First-principles data

| formula | space group | case | functional | remark | result |
|---|---|---|---|---|---|
| the aqueous cleavage of the Si-O bond of Si(CH3)3-OSi(OH)3 (a cluster model of a silylated oxide or low-k film) by H2SO4 | - | 3 further explicit waters, etchant at 1 mol/L, its parts already together, direct path with no adduct | r2SCAN-D4/SMD//B3LYP-D4 | this method missed its lab check; the change with temperature is unreliable | log10 of the pseudo-first-order Eyring rate constant per bond in s⁻¹ at 80 °C and 1 mol/L preassociated etchant -4.2; log10 of the pseudo-first-order Eyring rate constant per bond in s⁻¹ at 160 °C and 1 mol/L preassociated etchant -2.8 |
| regular-density glassy SiO2 (structure created by bond switching) | - | one CO2 molecule, at one cell's bottleneck, in a ring of 8 Si and 8 O atoms, centred 2.42 Å from the nearest atom of the undisturbed glass, closest contact O to O 2.63 Å, at the transition state | r2SCAN+rVV10 | the glass is a bond-switching model | rigid-host harmonic ω_max of the guest 2420 cm-1; 2nd highest harmonic frequency from the guest-only partial Hessian 1350 cm-1; 3rd highest harmonic normal-mode frequency of the gas species with the glass network fixed 640 cm-1; 4th highest harmonic vibrational wavenumber of the guest in the rigid glass 630 cm-1; 5th highest harmonic vibrational wavenumber of the guest in the rigid glass 240 cm-1; 6th highest harmonic vibrational wavenumber of the guest in the rigid glass 160 cm-1 |
| reaction cyclo[C(CH3)CHC(CH3)OSiO]* → SiOC(CH3)(CHC(CH3)(O))* on Rh(111) | - | - | harmonic transition-state theory on rev-vdW-DF2 | this method missed its lab check on barriers | log10(k_f/s⁻¹) at 200 °C 7.3; log10(k_f/s⁻¹) at 300 °C 7.9; log10(k_f/s⁻¹) at 400 °C 8.3; base-10 logarithm of the reverse reaction rate constant in s⁻¹ at 300 °C 10.3 |
| amorphous HfO2 with 6.7 F per nm² | - | surface Hf atom (bonded to 4 O and 2 F, and to O of the adsorbate; 3.4 Å below the adsorbate-free surface's top heavy atom) beside reacted MoO2Cl2 (split into ClMoO2 (on Hf and O) and Cl (on Hf)), coverage 0.84 per nm² | HSE06 ΔSCF on r2SCAN+rVV10 geometries | its lab check passed, but had no case like this; one small patch, and a learned potential made the glass; the surface is metastable, as it has a lower form; its calibration, in a metal, may not carry over; other products may be lower; less sure for a transition metal in a compound | hafnium 4f7/2 ionisation energy referred to the adsorbate-free surface's vacuum level after calibration against a single measured line 22.75 eV |
| the aqueous equilibrium [MoO2(H2PO4)(OH)(H2O)2] ⇌ [MoO2(HPO4)(OH)(H2O)2]⁻ + H⁺ | - | ligand, in any protonation state: phosphate | LC-ωPBE-D3(BJ)/SMD//B3LYP-D4 with no outer waters and a literature proton hydration energy | the same calculation in ωB97M-V/SMD missed its lab check; the method's mean absolute error on like measurements is 4.1 log units | acid dissociation exponent at 25 °C 0.4 |
| amorphous In-Ga-Zn oxide (In:Ga:Zn = 1:1:2) | - | O atom (bonded to 2 In and 1 Ga; 3.38 Å from the defect) at an O vacancy holding one H (charge +1; as H on metal; the missing O was bonded to 2 In and 2 Zn; nearest metals Zn at 1.9 Å, In at 2.1 Å, In at 2.5 Å, Zn at 3.0 Å and Ga at 3.4 Å) | r²SCAN | such values missed their lab check; a learned potential made the glass | C_Q (e²qQ/h) of ¹⁷O 3.59 MHz; quadrupole asymmetry parameter η 0.78 |
| Pt in place of one Si atom 2.5 Å below the Ni/Si-terminated NiSi(111) surface | - | axes b < a < c | RPBE on rescaled rev-vdW-DF2 geometries | the same calculation in rev-vdW-DF2 missed its lab check on pure metals | reaction energy ΔE for host + Pt(s) → Pt-substituted host + Si(s) 0.86 eV; E_seg (vs. equivalent site 4.9 Å deep, negative when this site is preferred) -0.38 eV |
| the gas-phase reaction GeCl3(O2CH) → GeHCl3 + CO2 | - | - | transition-state theory on PBE0-D3(BJ) | not checked against measurements | common logarithm of the unimolecular rate coefficient in the high-pressure limit (s⁻¹), 200 °C -7.9; common logarithm of the unimolecular rate coefficient in the high-pressure limit (s⁻¹), 300 °C -4.3; common logarithm of the unimolecular rate coefficient in the high-pressure limit (s⁻¹), 400 °C -1.7 |
| wurtzite CdSe | P63mc | interstitial Mg | r2SCAN+rVV10 | - | shortest Mg–Se bond length, q = +2 2.74 Å |
| Si28B24N54C8H10 model of amorphous SiBCN with 8 at.% hydrogen | - | one Kr atom, at one cell's bottleneck, in a ring of 5 Si, 2 B, 2 C and 5 N atoms, centred 1.85 Å from the nearest atom of the undisturbed glass, closest contact Kr to B 2.52 Å | rev-vdW-DF2 on r2SCAN+rVV10 geometries | not checked against measurements; the glass is a bond-switching model | activation energy of permeability (peak of the lowest-barrier path across the glass, gas-phase reference) 2.03 eV; bottleneck energy of the easiest diffusion path through the glass, relative to the most stable site 2.44 eV |
| diamond cubic Si | Fd-3m | interstitial Fe next to interstitial H, charge 0, spin 3/2, about Cs symmetry, nucleus: Si with 4 Si at 2.34 to 2.35 Å, 4.83 Å from the atom with the most spin | HSE | the isotropic part lacks core polarization | isotropic HFCC of ²⁹Si -9.61 MHz; A_dip(²⁹Si) (A∥ = A_iso + 2A_dip) -1.30 MHz |
| Ir(CH2CHCH2)(CO)2(ads) → Ir(CO)2(ads) + CH2CHCH2(ads) on mixed-terminated (Al/Ir) IrAl(110) | - | - | harmonic transition-state theory on RPBE//rev-vdW-DF2 | - | log10(k_f/s⁻¹) at 200 °C 2.1; log10(k_f/s⁻¹) at 300 °C 4.1; log10(k_f/s⁻¹) at 400 °C 5.5; log10(k_rev/s⁻¹) at 300 °C, per site at unit coverages 2.0 |
| gas-phase dissociation acnac⁺ (rearranged) → CH3C(O)CHC(CH3)N + CH3⁺ | - | parent molecule: the neutral radical of the 4-methylamino-3-penten-2-onato ligand | ωB97M-V//ωB97X-D3(BJ) | not checked against measurements | energy change on dissociation at 0 K 6.80 eV |
| Mg2Ir5B2As | P4/mbm | r2SCAN structure | r²SCAN | - | a-axis ρ₀λ figure of merit in the constant-mean-free-path approximation 30.4 ×10⁻¹⁶ Ω m²; ρ₀λ product along c (constant mean free path approximation) 9.10 ×10⁻¹⁶ Ω m²; ρ×λ figure of merit (constant mean free path, from the isotropic average of the conductivity tensor) 17.1 ×10⁻¹⁶ Ω m² |
| (0001) face of bare cobalt | - | ordered monolayer of the thiol C11H24S (R-SH → RS* + ½ H2, R = undecyl), 1-molecule cell, 4.76 molecules/nm² | rev-vdW-DF2 | this kind of calculation missed its lab check; such changes were mostly too negative | WF shift vs. uncoated substrate -1.83 eV |
| rutile GeO2 | P42/mnm | Ga-on-Ge substitution (Ga_{Ge}), in the q = -1 charge state | HSE | - | Ga–O distance to the 4 nearest O neighbors 1.94 Å; k_stretch(Ga–O) for the 4 nearest O atoms 6.0 eV/Å²; Ga–O distance (5th to 6th nearest O atoms) 1.96 Å; bond-stretching force constant k between Ga and its 5th through 6th closest O atoms 4.3 eV/Å² |
| single ruthenium adatom on W(110) whose surface layer is a quarter Ni | - | - | r2SCAN+rVV10 | the added element's arrangement is assumed | shortest distance to an W atom at the transition state of the lowest-barrier hop 2.29 Å; transition-state height above the clean surface's topmost atom, for the lowest-barrier hop 1.85 Å; q_Bader(TS), lowest-barrier hop -0.51 e; size of the adatom's Hirshfeld spin moment at the activated state of the easiest hop 0.50 Bohr magnetons |
| SiC | P63mc | Ti on Si's site at the stacking fault (4,1) on (0001), 4H polytype, Zhdanov numbers counted towards the Si face, charge 0 | PBEsol on rescaled r2SCAN geometries (VASP) | not checked against measurements | segregation energy at the site closest to the fault plane (relative to the bulk cubic site, negative if bound) 0.064 eV; E_seg at the lowest-energy site near the fault (referenced to the cubic site in the bulk, negative means bound) 0.005 eV |
| melt-quenched amorphous InGaZnO4 (quench rate 270 K/ps) | - | O atom (bonded to 2 Ga and 1 Zn; 3.29 Å from the defect) at an O vacancy (charge 0; the missing O was bonded to 1 In and 3 Zn; nearest metals In at 1.4 Å, Zn at 1.7 Å, Zn at 2.1 Å, Zn at 2.4 Å and Ga at 3.7 Å) | HSE06 on r2SCAN geometries | such values missed their lab check; a learned potential made the glass | C_Q (e²qQ/h) of ¹⁷O 5.27 MHz |
| GaN | - | interstitial Mg (Mg_{i}), charge +2, defect conc. 1E20 cm-3, w/o free-carrier scattering | PBEsol (partly with r2SCAN force constants) + T-matrix and Boltzmann transport | the same calculation in r2SCAN missed its lab check on dopants that give free carriers; the defect's scattering is probably a little low | average rate of phonon scattering by defects at 1 THz 0.050 ns⁻¹; average rate of phonon scattering by defects at 1.5 THz 0.29 ns⁻¹; average rate of phonon scattering by defects at 2 THz 1.1 ns⁻¹; average rate of phonon scattering by defects at 3 THz 12 ns⁻¹; average rate of phonon scattering by defects at 4 THz 110 ns⁻¹; average rate of phonon scattering by defects at 6 THz 110 ns⁻¹ |
| the gas-phase dissociation Fe(C4H6)(CO)2 → Fe(CO)2 + 1,3-C4H6 | - | ligand: butadiene | B2GP-PLYP-D3(BJ)//ωB97X-D3(BJ) | not checked against measurements; a ground state's spin is unsure; spin-contaminated | BDE at 0 K 1.49 eV |
| MgO | - | C-on-Mg substitution (C_{Mg}), net charge -2, 2 unpaired e⁻, C relaxes off-site to a V-C_i-like complex, 1E20 defects/cc, no scattering by free electrons or holes | PBEsol (partly with r2SCAN force constants) + T-matrix and Boltzmann transport | the same calculation in r2SCAN missed its lab check on dopants that give free carriers; the defect's scattering is probably a little low; leaves out scattering by the defect's spin or reorientation | lattice thermal conductivity (LTC) at T = 200 K 40.5 W/mK; lattice thermal conductivity (LTC) at T = 400 K 25.5 W/mK; lattice thermal conductivity (LTC) at T = 600 K 18.1 W/mK |
| gas-phase reaction GeCl3(NiPr2) → GeCl3(NHiPr) + propene | - | - | ωB97M(2)//PBE0-D3(BJ) | not checked against measurements | single-step barrier height in enthalpy at 298 K 279.1 kJ mol⁻¹ |
| Al-substituted InGaZnO4 (R3m, 11.1% of the Ga sublattice, 1.4×10²¹ cm⁻³) | - | crystalline, Ga and Zn in distinct layers, ordered neutral dopants, lattice constants fixed at pristine r2SCAN values, SOC neglected | HSE06 on r2SCAN geometries | not checked against measurements | rms electron–impurity matrix element times supercell volume at momentum transfer 0.73 Å⁻¹, 1.51 eV from the band edge 33 eV Å³ |
| a-Al2O3 (7.2 OH/nm²) | - | reaction [CH3S]* + MoCl5 → Cl* + [CH3S]MoCl4 at a full inhibitor layer of methanethiol (bound by MeSH + OH* → CH3S* + H2O; 4.5 per nm²), less one molecule per cell,, A = 1.11 nm², P = 10 Pa | transition-state theory on HSE06-D3(BJ)//r2SCAN+rVV10 | not checked against measurements; an unconfirmed saddle; one patch of a glass that a learned potential made; the slab has a lower form; with estimated vibrations | log10(r_net / s⁻¹) per site at 250 °C, competing reactions neglected 4.1; log10(r_net / s⁻¹) per site at 400 °C, competing reactions neglected 4.1; log10(r_net / s⁻¹) per site at 550 °C, competing reactions neglected 4.0 |
| gas-phase fragmentation of the PCl2Br⁻ anion to PCl2⁻ and atomic bromine | - | - | ωB97M-V//ωB97X-D3(BJ) | not checked against measurements | energy change on dissociation at 0 K 2.39 eV |
| adsorbed layer of I atoms on Al-terminated Al3Ta(110) | - | A = 1.4 nm² | rev-vdW-DF2 | at best metastable in rev-vdW-DF2 | work function at a coverage of 7.2 per nm² 5.10 eV; mean net charge per adsorbate from Bader analysis, coverage 7.2 per nm² -0.62 e |
| ReGa3 | P42/mnm | after r2SCAN structural relaxation | r2SCAN + SOC | - | a-axis ρ₀λ figure of merit in the constant-mean-free-path approximation 40.3 ×10⁻¹⁶ Ω m²; ρ₀λ product along c (constant mean free path approximation) 40.6 ×10⁻¹⁶ Ω m²; ρ×λ figure of merit (constant mean free path, from the isotropic average of the conductivity tensor) 40.4 ×10⁻¹⁶ Ω m² |
| the gas-phase reaction TiCl3(OEt) → TiCl2(OEt) + Cl | - | - | a collision-limit estimate on PBE0-D3(BJ) | not checked against measurements | upper limit of log10 k∞ (k∞ in s⁻¹) at 200 °C -25.1; upper limit of log10 k∞ (k∞ in s⁻¹) at 300 °C -17.7; upper limit of log10 k∞ (k∞ in s⁻¹) at 400 °C -12.5 |
| charge-compensated Al/Ge co-doped polar orthorhombic Hf0.5Zr0.5O2 (Pca2_1) with Al on 6.25% and Ge on 3.12% of cation sites and vacancies on 1.56% of O sites | - | σ = 0, Zr15Hf14Al2GeO63 SQS (one configuration), monodomain, direction 1 = longest axis, direction 3 = +P defined from the fluorite structure | r²SCAN | not checked against measurements; uncertain, as one strain is very soft | piezoelectric strain coefficient d33 -1.7 pm/V; piezoelectric strain coefficient d31 -7.1 pm/V; piezoelectric strain coefficient d32 -2.1 pm/V; piezoelectric strain coefficient d15 -7.9 pm/V; piezoelectric strain coefficient d24 12.6 pm/V |
| ZrO2 + 3.12 at.% Ba (cation basis), orthorhombic Pbca, antipolar, with 1.56% of O sites empty to balance the dopant charge | - | in-plane lattice fixed to the polar phase's (111) plane at 0% biaxial strain, most stable orientation of this phase, one Zr31BaO63 special quasirandom structure | r²SCAN | not checked against measurements | short lattice constant of the pseudocubic cell 5.065 Å; pseudocubic lattice parameter b_pc, with a_pc ≤ b_pc ≤ c_pc 5.133 Å; max(a_pc, b_pc, c_pc) 5.299 Å |
| cassiterite (SnO2) | - | Zn-on-Sn substitution (Zn_{Sn}) | DD-RSH-CAM | - | shortest Zn–O bond length, q = +2 1.88 Å; magnitude of the Zn displacement from its lattice site for defect charge +2 0.92 Å; shortest Zn–O bond length, q = 0 1.96 Å; magnitude of the Zn displacement from its lattice site for defect charge 0 0.28 Å; shortest Zn–O bond length, q = -1 2.03 Å; magnitude of the Zn displacement from its lattice site for defect charge -1 0.13 Å |